Calculated properties

ZnPt4Co (110) (space group P4/mmm, no. 123) (film 3.9 angstroms in thickness) was studied in PBEsol, where its density of electronic states g(E) within roughly 0.2 eV on either side of the Fermi level equals 1.081 states/eV per atom, its spin polarization P close to the Fermi level equals -37.53 % and its maximum spin magnetic moment on a single atom equals 2.062 μ_B.
Pt5Co (010) (space group Cmmm, no. 65) (film 17.4 angstroms in thickness) was studied in MACE-MPA-0 (machine-learned potential), where its surface formation energy equals 1.86 J m-2.
Ge substituting for Al (9-fold site) in LaIrAl6 (space group P4/mmm) (1 in 24) was studied in r2SCAN+SOC, where its substitutional energy equals 0.49 eV.
Neutral v_Fe in Fe3V2Ge (space group P6_3/mmc, no. 194) (calculated in a cell of 36 atoms) was studied in r2SCAN (remark: doubtful), where its density of electronic states g(E) within roughly 0.4 eV on either side of the Fermi level equals 0.799 states/eV per atom, its spin polarization P close to the Fermi level equals 16.99 %, its total magnetic moment per cell equals 29.84 μ_B and its maximum spin magnetic moment on a single atom equals 2.613 μ_B.
AuRbSe (100) (space group Cmcm, no. 63) (film 6.8 angstroms in thickness) was studied in PET-MAD-S 1.6 (machine-learned potential), where its surface formation energy equals 0.21 J m-2.
Ta_Al in monoclinic aluminium niobate (1 in every 6 substituted) was studied in PET-OMat-S+D3(BJ) (machine-learned potential), where its substitutional energy equals 1.95 eV.
PdAsS (001) (space group P2_13, no. 198) (film 5.9 angstroms in thickness) was studied in HSE06 (remark: doubtful: this k-mesh is coarse for a metal), where its WF equals 5.20 eV.
Sn_Al in Al2Pt3La (space group P6/mmm, no. 191) (1 in every 12 substituted) was studied in r2SCAN, where its density of electronic states g(E) within roughly 0.4 eV on either side of the Fermi level equals 0.357 states/eV per atom.
Al2Fe2La2C (space group C2/m, no. 12) was studied in PBEsol, where its compression modulus equals 76 GPa.
Bi2PoSe2 (space group R3m) was studied in rVV10 (remark: doubtful: the gap is so narrow that the bands may be inverted), where its electron band mass equals 0.33 mₑ.
Within WC, Li_Ge (site 2 of 2) in Ge2ZrTiO6 (space group R3m, no. 160) (1 in every 6 substituted) (remark: doubtful) is found to have a total magnetic moment per cell of 0.125 μ_B and a maximum spin magnetic moment on a single atom of 0.067 μ_B.
Neutral V_Se (site 1 of 3) in W3TaS2Se6 (space group Pmm2, no. 25) (supercell size: 24 atoms, reference: pure elements) was studied in HSE06 (remark: doubtful: it includes the strain energy of another functional's geometry), where its formation enthalpy equals 3.31 eV.